{"compound": "reaction H2* → 2 H* on Mo(110) precovered with 1.1 PhEt per nm²", "system": "1.75 nm² cell, PhEt: ethylbenzene", "method": "RPBE//rev-vdW-DF2", "remark": "it may split as it lands", "activation barrier from the adsorbed reactant [eV]": 0.09}
{"compound": "Ru(OH)F4* → RuF4* + OH* on Ru(0001)", "method": "optB88-vdW//rev-vdW-DF2", "remark": "the same calculation in rev-vdW-DF2 missed its lab check", "activation barrier from the adsorbed reactant [eV]": 0.38}
{"compound": "MoO2(NH3)Cl2(ad) → MoO2(NH2)Cl2(ad) + H(ad) on β-Mo2N(001) (Mo/N-terminated)", "method": "rev-vdW-DF2", "remark": "this method missed its lab check; only an estimate, as no saddle converged", "activation barrier from the adsorbed reactant [eV]": 2.04}
{"compound": "reaction RhCp(CO)2* → RhCp(CO)* + CO* on Rh(111) precovered with 5.1 H per nm²", "system": "slab area 1.57 × 10⁻¹⁴ cm² per cell", "method": "RPBE//rev-vdW-DF2", "activation barrier from the adsorbed reactant [eV]": 0.07, "energy of the transition state relative to the gas-phase reactant [eV]": -1.25, "energy of the transition state less that on the clean surface, both relative to the gas [eV]": 0.13}
{"compound": "bond scission in SiClCH3* yielding SiCH3* + Cl* on hexagonal MoSi2(10-11) terminated by Si atoms", "method": "optB88-vdW//rev-vdW-DF2", "remark": "the same calculation in rev-vdW-DF2 missed its lab check; the saddle has no imaginary mode on a rigid slab; the surface itself rearranges", "activation barrier from the adsorbed reactant [eV]": 0.16}
{"compound": "the reaction AlH2(CH3CH(CH3)O)* → AlH2* + CH3CH(CH3)O* on Al-terminated γ-TiAl(110)", "method": "RPBE//rev-vdW-DF2", "activation barrier from the adsorbed reactant [eV]": 0.67, "energy of the transition state relative to the gas-phase reactant [eV]": -0.94}
{"compound": "CH3CHCH3* → CH3CCH3* + H* on the Si-terminated C54-TiSi2(111) surface", "method": "RPBE//rev-vdW-DF2", "activation barrier from the adsorbed reactant [eV]": 1.04}
{"compound": "scission of surface-bound Al(C2H5)2 into surface-bound Al(C2H5) and C2H5 on the Al/Co termination of CoAl(110)", "method": "r2SCAN+rVV10//rev-vdW-DF2", "remark": "the same calculation in rev-vdW-DF2 missed its lab check; the slab's lower magnetic state isn't used", "activation barrier from the adsorbed reactant [eV]": 0.02}